a free-standing (111) film of 5 cation layers cut from polar orthorhombic (Pca21) Hf0.5Zr0.5O2, polar axis c, Hf and Zr in alternate planes, at -3% biaxial strain, with 1 × (OH⁻ added on the positive face and H⁺ added on the negative face) per 43 Å² cell / r2SCAN+rVV10 (remark: not checked against measurements) / mean bond distance to the cations for 2-coordinate OH on the negatively polarised face: 2.20 angstrom / ⟨q_Bader⟩ for OH coordinated by 2 cations on the negative polar face: -0.70 e